Pt5Ca [P6/mmm] by HSE06 → theoretical energy gap 0.00 eV
Ba4N2HI [R-3m], +0.75% axial strain in the [0001] direction by HSE06 → theoretical energy gap 2.02 eV